Calculated properties

compound	symmetry	theory	remark	E$_f$ [eV atom⁻¹]	experiment
tetragonal LaNi$_2$P$_2$	I4/mmm	DFT-PBEsol	-	-1.07	-
orthorhombic AgAuSe	Cmme	DFT-PBE	-	-0.03	-
cubic Ge$_3$N$_4$	I-43d	DFT-PBE	doubtful: it includes the strain energy of another functional's geometry	0.01	Ge3N4 (phase not stated): formation enthalpy = -15.7 kcal/mol, or -0.0973 eV/atom (298 K)
α-GaPO$_4$	P3$_1$21	DFT-r2SCAN	doubtful: it includes the strain energy of another functional's geometry	-2.30	formation enthalpy = -1413 kJ/mol, or -2.441 eV/atom (trigonal)